Computed values

L12 LaPd3 in Pm-3m; r2SCAN; volumetric mass density: 10.26 g/cm^3; energy above the convex hull of competing phases: -59 meV per atom; cohesive energy of the solid: 4.88 eV/atom; Fermi-level density of states: 0.23 per eV per atom